First-principles data

Compound  Case  Theory  avg. bond length (stretching bonds) [Å]
α-cristobalite SiO2(101) with a single-silanol density of 4.9 nm⁻²  band of the O-H stretch of hydrogen-bonded OH bonded to Si (the higher in wavenumber of 2 such; one mode per cell) at the reacting site before the step Ge-O-H* + Hf(NMe2)4 → Ge-O-Hf(NMe2)3* + HNMe2 (earlier: GeCl4 binds at O-H and loses Cl as HCl, then H2O replaces the grafted group's Cl with OH, releasing HCl (three times)), 1.6 nm² cell  PBEsol  0.993